{"compound": "InGaZnO4 in the amorphous state", "system": "O atom (bonded to 2 Ga and 2 Zn; 3.41 Å from the defect) at an O vacancy holding two H (charge 0; as two H on metals; the missing O was bonded to 2 Ga and 1 Zn; nearest metals Ga at 1.9 Å, Zn at 2.1 Å, Ga at 2.5 Å, Ga at 3.1 Å and Zn at 3.4 Å)", "method": "LAK on r²SCAN geometries", "remark": "such values missed their lab check; a learned potential made the glass", "¹⁷O QCC (C_Q) [MHz]": 3.20}